Computed values

ZrSiO4 [I41/amd], P on Si's site next to interstitial H, charge 0, Cs symmetry | PBEsol at r²SCAN's lattice | length of the defect's P-H bond: 1.413 Å